Computed values

ordered Hf0.5Ti0.5O2 [I-4m2], Nb_Hf, 1 out of 5 by PBE (remark: doubtful: it includes the strain energy of another functional's geometry) => energy of substitution 2.8 eV
Al4Ba [I4/mmm], Rb_Ba, 1 out of 5 by PBEsol => energy of substitution 1.8 eV
ordered Ge1.5Si1.5N4 [Imm2], B_Ge (6-fold site), 1 out of 6 by LDA (remark: doubtful: it includes the strain energy of another functional's geometry) => energy of substitution 1.4 eV
SnGe [P-3m1], P substituting for Ge, 1 in 18 by rVV10 (remark: doubtful: it includes the strain energy of another functional's geometry) => energy of substitution 0.4 eV
As2GaIn2Sb [P3m1], Cd_Ga, 1 out of 4 by LAK (remark: doubtful: it includes the strain energy of another functional's geometry) => energy of substitution 0.9 eV
O3SiZn [R32], Ga_Si, 1 out of 8 by PBEsol => energy of substitution 3.6 eV
ordered Sb2Se1.5Te1.5, P_Te (site 3 of 3) in a sheet, 1 out of 6 by PBEsol (remark: doubtful) => energy of substitution 1.2 eV
MgHgSe2 [P-4m2], S substituting for Se, 1 in 16 by PET-MAD-S 1.6 (machine-learned potential) => energy of substitution -0.2 eV
HfSiC2 [P3m1], La substituting for Hf (site 3 of 3), 1 in 12 by PBE (remark: doubtful: it includes the strain energy of another functional's geometry) => energy of substitution 2.7 eV
1T-Se2Sn [P-3m1], Ga_Sn, 1 out of 9 by SevenNet-l3i5+D3(BJ) (machine-learned potential) => energy of substitution 0.3 eV
Al2NbRu4Ti [R-3m], Hf_Nb, 1 out of 4 by r2SCAN => energy of substitution 0.0 eV
MgSiTe3 [R3m], Ge_Si, 1 out of 7 by LDA (remark: doubtful: it includes the strain energy of another functional's geometry) => energy of substitution -0.1 eV
novgorodovaite (CaCH2O3Cl), Mg_Ca, 1 out of 4 by SCAN (remark: doubtful: it includes the strain energy of another functional's geometry) => energy of substitution 2.1 eV
ordered In0.25Al0.75P0.5As0.5 [Pm], S_P (next to 3 Al and 1 In), biaxially strained by +2.4% in (001) (hexagonal {0001}), doped at 1 in 8 by PBE => energy of substitution 0.3 eV
PdSSe [P21/c], Sb_S, 1 out of 8 by PBE (remark: doubtful: it includes the strain energy of another functional's geometry) => energy of substitution 0.1 eV
CGe3Si6Sn2 [P1], Sb_Ge (next to 1 Ge, 1 Si and 2 Sn), 1 out of 12 by r2SCAN (remark: doubtful: it includes the strain energy of another functional's geometry) => energy of substitution 0.8 eV
S4SnZr [P-3m1], vanadium atom occupying a zirconium lattice site, 1 out of 4 by LDA => energy of substitution 2.8 eV
ordered Sn0.2Ge0.8S0.2Te0.8 [Cm], Bi_Te (site 4 of 4), 1 out of 12 by LDA => energy of substitution 0.8 eV
Cr2S4Zn [I41/amd], Mg_Zn, 1 out of 4 by PBE => energy of substitution -1.1 eV
cubic O3SrTi, Sn_Ti, 1 out of 8 by PBE (remark: doubtful) => energy of substitution 5.0 eV
Al2MnNi3 [P4/mmm], Pd_Ni (next to 8 Al), 1 out of 12 by r2SCAN => energy of substitution -0.2 eV
ordered LiTa0.5Nb0.5O3 [R3], Pb_Li (site 1 of 2), 1 out of 8 by PBEsol (remark: doubtful: it includes the strain energy of another functional's geometry) => energy of substitution 4.2 eV
NbWSe2Te2 [P3m1], I substituting for Te (next to 3 Nb), 1 in 8 by PET-OMat-S (machine-learned potential) (remark: doubtful: it includes the strain energy of another functional's geometry) => energy of substitution -0.2 eV
Sn2S2SeTe [P3m1], Bi substituting for Te, under -2% of biaxial strain in the (0001) plane (on the ordered crystal's own axes), 1 in 4 by PET-OMat-S (machine-learned potential) (remark: doubtful: it includes the strain energy of another functional's geometry) => energy of substitution -0.2 eV
N2SiZn [R3m], Al_Si, 1 out of 7 by rev-vdW-DF2 (remark: doubtful: it includes the strain energy of another functional's geometry) => energy of substitution -0.9 eV
AlSiSr [P-6m2], Sb_Si, 1 out of 8 by r2SCAN => energy of substitution 0.0 eV
SbScTe3, Zn_Sc in a sheet, 1 out of 4 by PBEsol => energy of substitution 2.9 eV
MoS2Se2Ta [P-6m2], As_S, 1 out of 8 by LDA (remark: doubtful: it includes the strain energy of another functional's geometry) => energy of substitution 1.9 eV
Ta [Im-3m], Nb_Ta, 1 out of 32 by PET-OMAD-S (machine-learned potential) => energy of substitution 0.0 eV
InGaP2 [P3m1], Cd substituting for In (site 3 of 3), 1 in 9 by PBE => energy of substitution 0.9 eV
BaCl2F2Mg [Cm], Se_Cl (site 2 of 4), 1 out of 8 by PW91 => energy of substitution 3.3 eV
Cr2O3 [R-3c], Mn_Cr, 1 out of 16 by PBEsol (remark: doubtful: the run may have ended in a false, metastable or unconverged electronic or spin state) => energy of substitution 1.3 eV